Simulation summary

At the r²SCAN molecular dynamics level, the Si PKA in disilicon dinitride oxide (in sinoite (c < b < a), an atom bonded to 3 N and 1 O in a 200-atom cell at 0 K, recoiling about 3° off a bond toward the bonded neighbour, 3° off-bond, 97° from the c axis, 0.1 Å from the O atom 1.6 Å ahead, one 32.6 eV recoil event) shows a number of vacant N sites left of 0.00, a number of vacant O sites left of 1, a number of vacant Si sites left of 0.00, a number of atoms left out of place (interstitial, shifted or on another element's site) of 1, a number of atoms that took a like atom's site of 0.00 and a final distance of the struck atom from its site of 0.3 Å.